First-principles data

At the r2SCAN+SOC level, Ag2HgS4Si [Pmn2_1, no. 31] (remark: The undoped crystal's own electrons and holes change the coefficient by 10 μV/K or more up to 10¹⁸ per cm³ at 900 K, and the second set's often at heavier doping and lower temperature too. Those values hang on the gap, and on giving electrons and holes the same relaxation time. r2SCAN usually makes a gap too narrow. HSE06 gives these bands a gap of 1.65 eV) shows a ni at 600 K of 3.2e+15 cm^-3 and a ni at 900 K of 1.4e+17 cm^-3. At the r2SCAN+SOC level, WO3 [P63/mcm] shows a ni at 900 K of 2.1e+16 cm^-3. According to r2SCAN+SOC, Ag3P11 [Cm, no. 8] (remark: The undoped crystal's own electrons and holes change the coefficient by 10 μV/K or more up to 10¹⁸ per cm³ at 900 K, and the second set's often at heavier doping and lower temperature too. Those values hang on the gap, and on giving electrons and holes the same relaxation time. r2SCAN usually makes a gap too narrow. HSE06 gives these bands a gap of 1.44 eV) has a ni at 600 K of 5.7e+15 cm^-3 and a ni at 900 K of 2.7e+17 cm^-3. At the r2SCAN+SOC level, C2PrRh [Amm2, no. 38] (remark: The undoped crystal's own electrons and holes change the coefficient by 10 μV/K or more up to 10²¹ per cm³ at 300 K, up to 10²¹ at 600 K and up to 10²¹ at 900 K, and the second set's often at heavier doping and lower temperature too. Those values, of which some even have their sign reversed, hang on the overlap, and on giving electrons and holes the same relaxation time. r2SCAN can close a real gap) shows a ni at 300 K of 1e+21 cm^-3, a ni at 600 K of 1.1e+21 cm^-3 and a ni at 900 K of 1.2e+21 cm^-3. At the r2SCAN+SOC level, AgAlSe4Sn [I-4, no. 82] shows a ni at 900 K of 6.5e+15 cm^-3. According to r2SCAN+SOC, Sr2PdTiO6 [I4/m] (remark: The undoped crystal's own electrons and holes change the coefficient by 10 μV/K or more up to 10¹⁸ per cm³ at 600 K and up to 10¹⁹ at 900 K, and the second set's often at heavier doping and lower temperature too. Those values, of which some even have their sign reversed, hang on the gap, and on giving electrons and holes the same relaxation time. r2SCAN usually makes a gap too narrow. HSE06 gives these bands a gap of 2.27 eV) has a ni at 600 K of 2.6e+16 cm^-3 and a ni at 900 K of 1.3e+18 cm^-3. According to r2SCAN+SOC, Ca2CrN3 [P-1] (remark: The undoped crystal's own electrons and holes change the coefficient by 10 μV/K or more up to 10¹⁹ per cm³ at 900 K, and the second set's often at heavier doping and lower temperature too. Those values, of which some even have their sign reversed, hang on the gap, and on giving electrons and holes the same relaxation time. r2SCAN usually makes a gap too narrow. HSE06 gives these bands a gap of 2.04 eV) has a ni at 600 K of 3.4e+16 cm^-3 and a ni at 900 K of 1.8e+18 cm^-3. According to HSE06+SOC, 1T-Se2Ti has a ni at 300 K of 1.2e+20 cm^-3, a ni at 600 K of 1.5e+20 cm^-3 and a ni at 900 K of 2.1e+20 cm^-3. At the r2SCAN+SOC level, AgAl3As2Te2 [P-4m2, no. 115] (remark: The undoped crystal's own electrons and holes change the coefficient by 10 μV/K or more up to 10¹⁸ per cm³ at 900 K, and the second set's often at heavier doping and lower temperature too. Those values hang on the gap, and on giving electrons and holes the same relaxation time. r2SCAN usually makes a gap too narrow. HSE06 gives these bands a gap of 1.46 eV) shows a ni at 600 K of 1.9e+15 cm^-3 and a ni at 900 K of 1.4e+17 cm^-3. According to HSE06+SOC, FIn [P4/nmm, no. 129] has a ni at 300 K of 5.1e+20 cm^-3, a ni at 600 K of 5.2e+20 cm^-3 and a ni at 900 K of 5.4e+20 cm^-3. At the r2SCAN+SOC level, Be2SnSiP4 [I-4] shows a ni at 600 K of 4.3e+14 cm^-3 and a ni at 900 K of 4.2e+16 cm^-3. According to r2SCAN+SOC, CuSSeY [P3m1, no. 156] has a ni at 900 K of 3.5e+16 cm^-3. At the HSE06+SOC level, BiGaHf2Ni2 [I-42d, no. 122] shows a ni at 300 K of 6.8e+15 cm^-3, a ni at 600 K of 1.4e+18 cm^-3 and a ni at 900 K of 1.2e+19 cm^-3. According to hybrid DFT (HSE06), IrNdSi3 [I4mm, no. 107] has a ni at 300 K of 3.4e+21 cm^-3, a ni at 600 K of 3.4e+21 cm^-3 and a ni at 900 K of 3.4e+21 cm^-3. At the HSE06+SOC level, ordered Mg0.25Hg0.75Te [I-42m, no. 121] shows a ni at 300 K of 7.1e+13 cm^-3, a ni at 600 K of 4.1e+16 cm^-3 and a ni at 900 K of 4.6e+17 cm^-3. According to r2SCAN+SOC, AsCdInS [R3m, no. 160] (remark: The undoped crystal's own electrons and holes change the coefficient by 10 μV/K or more up to 10¹⁸ per cm³ at 600 K and up to 10¹⁹ at 900 K, and the second set's often at heavier doping and lower temperature too. Those values, of which some even have their sign reversed, hang on the gap, and on giving electrons and holes the same relaxation time. r2SCAN usually makes a gap too narrow. HSE06 gives these bands a gap of 0.80 eV) has a ni at 300 K of 1.9e+14 cm^-3, a ni at 600 K of 6.8e+16 cm^-3 and a ni at 900 K of 6.9e+17 cm^-3. According to r2SCAN+SOC, HfN2Zn [I4_1/amd, no. 141] has a ni at 900 K of 1.1e+16 cm^-3. According to r2SCAN+SOC, As4Ga2MgSn [I-42m, no. 121] (remark: The undoped crystal's own electrons and holes change the coefficient by 10 μV/K or more up to 10¹⁸ per cm³ at 900 K, and the second set's often at heavier doping and lower temperature too. Those values hang on the gap, and on giving electrons and holes the same relaxation time. r2SCAN usually makes a gap too narrow. HSE06 gives these bands a gap of 1.10 eV) has a ni at 600 K of 5.9e+15 cm^-3 and a ni at 900 K of 1.6e+17 cm^-3. According to r2SCAN+SOC, gray As [R-3m, no. 166] (remark: The undoped crystal's own electrons and holes change the coefficient by 10 μV/K or more up to 10²⁰ per cm³ at 300 K, up to 10²¹ at 600 K and up to 10²¹ at 900 K, and the second set's often at heavier doping and lower temperature too. Those values hang on the overlap, and on giving electrons and holes the same relaxation time. r2SCAN can close a real gap. HSE06 gives these bands no gap) has a ni at 300 K of 3e+20 cm^-3, a ni at 600 K of 3.2e+20 cm^-3 and a ni at 900 K of 3.7e+20 cm^-3. At the HSE06+SOC level, WMoSeS3 [P3m1] shows a ni at 600 K of 1.8e+15 cm^-3 and a ni at 900 K of 1.1e+17 cm^-3. At the HSE06+SOC level, ordered InAs0.25P0.75 [P-43m, no. 215] shows a ni at 600 K of 2.3e+14 cm^-3 and a ni at 900 K of 1.7e+16 cm^-3. At the r2SCAN+SOC level, CdGe2Y2 [P4/mbm, no. 127] (remark: The undoped crystal's own electrons and holes change the coefficient by 10 μV/K or more up to 10²¹ per cm³ at 300 K, up to 10²¹ at 600 K and up to 10²¹ at 900 K, and the second set's often at heavier doping and lower temperature too. Those values, of which some even have their sign reversed, hang on the overlap, and on giving electrons and holes the same relaxation time. r2SCAN can close a real gap. HSE06 gives these bands no gap) shows a ni at 300 K of 1.2e+21 cm^-3, a ni at 600 K of 1.2e+21 cm^-3 and a ni at 900 K of 1.3e+21 cm^-3. According to r2SCAN+SOC, Cl8Hg2PdTl2 [C2/m, no. 12] (remark: The holes are so heavy that they may hop rather than move in bands, which the calculation assumes) has a ni at 900 K of 1.9e+16 cm^-3. At the HSE06+SOC level, Cu2ZnSiTe2Se2 [C2] shows a ni at 600 K of 1.2e+14 cm^-3 and a ni at 900 K of 1.7e+16 cm^-3.